Compound & Space group & observed & Theory & Result \\
\hline
tetragonal HoVO4 (holmium orthovanadate) & I41/a & - & PBEsol, of the electrons alone, at long wavelengths & optical refractive index 2.265; birefringence magnitude 0.107 \\
monoclinic Cu2GaAlSe2S2 & C2 & - & r2SCAN, of the electrons alone & optical refractive index 2.707; birefringence magnitude 0.005 \\
orthorhombic Ba3B2N4 (barium nitridoborate) & Pnna & - & r2SCAN, of the electrons alone, at long wavelengths & optical refractive index 2.693; birefringence magnitude 0.069 \\
monoclinic NaNO3 (sodium nitrate) & Cc & NaNO3 (R-3c): size of the birefringence = 0.25 (at 589 nm); NaNO3 (nitratine, R-3c): refractive index = 1.5 (at 589 nm, mean refractive index) & r2SCAN, of the electrons alone & optical refractive index 1.459; birefringence magnitude 0.179 \\
tetragonal ScBrF2 & P4/mmm & - & r2SCAN, of the electrons alone, at long wavelengths & optical refractive index 1.711; birefringence magnitude 0.359 \\
orthorhombic KAuTe & Pmma & - & r2SCAN, of the electrons alone & optical refractive index 2.273 \\
ZnHfF6 & R-3 & - & r2SCAN, of the electrons alone, at long wavelengths & optical refractive index 1.483; birefringence magnitude 0.009 \\
orthorhombic PbMgSe2 & Pmn21 & - & r2SCAN, of the electrons alone & optical refractive index 3.134; birefringence magnitude 0.494 \\